Calculations on Li2Mg2S3 in R-3m (gap: G0W0) with MPB, on r2SCAN with the gap of G0W0 from r2SCAN yield a shortest wavelength with anomalous dispersion in a waveguide of 585 nm.

With r2SCAN+rVV10, we obtain for platinum(IV) sulfate (Pt(SO4)2) in No. 12 an average volume per atom of 13 Å³/atom.